Simulation summary

- TiCo2Pt (P4/mmm): r2SCAN avg. spin mag. moment per Co (own + induced) 0.92 μB
- tetragonal CrMoSiO₆ (P4₂nm): r2SCAN+U avg. spin mag. moment per Cr (own + induced) 3 μB, avg. spin mag. moment per Mo (own + induced) 1 μB
- monoclinic Ti₂VCl₆ (C2/m): r2SCAN+U+rVV10 avg. spin mag. moment per Ti (own + induced) 2 μB, avg. spin mag. moment per V (own + induced) 3 μB
- Cs2RhO3 (Cmcm): r2SCAN+rVV10 avg. spin mag. moment per Rh (own + induced) 1 μB